PBEsol predicts that WCr2 (space group Fd-3m) has a lattice parameter a of 6.733 Å.

r2SCAN predicts that rhombohedral Sn<sub>3</sub>Ge<sub>4</sub>SeTe<sub>6</sub> (space group R3m, no. 160) has a lattice parameter a of 4.271 Å and a lattice constant c of 78.55 Å.